First-principles data

Task: estimate the GAM result for Ti substituting for Hf in HfSb2 [I4/mcm] (1 in 8) (remark: doubtful: it includes the strain energy of another functional's geometry).
Answer: substitutional energy -0.20 eV

Q: What does DFT-HSE06 give for hexagonal Nb4InC2Se [P-6m2]?
A: The DOS near E_F (about ±0.4 eV) is 0.335 states/eV per atom.

Task: estimate the DFT-PBEsol result for cubic ZrNiBi [F-43m].
Answer: DOS near E_F (about ±0.2 eV) 0.644 states/eV per atom and mean carrier speed at the Fermi energy 4.488 10⁵ m/s

Task: estimate the DFT-PBEsol result for the PbFCl-type NdSF (100) surface (5.8 Å thick layer).
Answer: largest on-site spin moment 2.991 Bohr magnetons